δ-SnAu in #194, vanadium-for-Au substitution, 1 in 16
functional: PBEsol+DMFT
largest paramagnetic-state d-shell local moment at long times: 3.001 Bohr magnetons
maximum instantaneous local moment of a d shell: 3.287 Bohr magnetons

Cu2Sb-type AlMnGe, Co_Al defect, 1 in 8
functional: HSEsol
density of states within about 0.4 eV of the Fermi energy: 0.289 states/eV per atom
spin polarisation in the vicinity of the Fermi level: -20.93 %
net magnetic moment of the simulation cell (spin only): 27.77 Bohr magnetons
largest single-site spin moment (m_max): 3.531 Bohr magnetons

Zr3Fe2Au, (101) film, about 9 Å thick (on the ordered crystal's own axes), with Ru for the outermost Fe
functional: DFT-r2SCAN
total magnetic moment per atom: 0.27 μB/atom

trigonal ZnPd2Mg6 in #164, (11-20) surface, 4.6 Å film
functional: DFT-r2SCAN
remark: doubtful
density of states within about 0.2 eV of the Fermi energy: 0.487 states/eV per atom

TiTaO4, (010) film, about 11 Å thick (on the ordered crystal's own axes), with Se for the outermost O
functional: DFT-HSE06
remark: doubtful
computed band gap: 1.37 eV

tetragonal In5Y4Ba in #123, (110) surface, 8.0 Å film
functional: DFT-PBEsol
surface energy: 0.89 J/m2

monoclinic Pb6S2SeTe3 in #12
functional: DFT-PBEsol
modulus of rigidity (Hill average): 28.64 GPa
aggregate Young's modulus Y (VRH): 72.26 GPa
νH: 0.262
longitudinal sound velocity vl (polycrystalline): 3.287 km/s
transverse wave speed cT in a polycrystalline solid: 1.868 km/s

MgHfBi in P4/nmm
functional: PET-OMat-S (machine-learned potential)
modulus of rigidity (Hill average): 22.88 GPa
aggregate Young's modulus Y (VRH): 60.94 GPa
elastic constant C11: 94.45 GPa
elastic constant C12: 66.89 GPa
elastic constant C13: 25.51 GPa
elastic constant C33: 119.5 GPa

orthorhombic Ga5In3As8 in #42, Sn_As defect (next to 4 Ga), 1 in 16
functional: DFT-HSE06
computed largest gap near EF: 0.282 eV
computed ε(lowest unoccupied) − ε(highest occupied): 0.000 eV

SrAl2S4 in Cccm, Ge substituting for Al, 1 in 12
functional: DFT-r2SCAN
energy of substitution: 3.44 eV

trigonal SnGaBaH in #156, (11-20) surface, 9.0 Å film
functional: HISS+SOC
ionization energy: 4.06 eV

Li2TiF6 in P-31m
functional: DFT-HSE06
remark: doubtful
direction-averaged hole mass mh (harmonic mean): 2.221 m_0